{"compound": "monoclinic PtAs2 (platinum diarsenide)", "space_group": "No. 15", "method": "GGA-PBEsol", "mean bond length at the Pt site for 4-fold coordination [Å]": 2.422}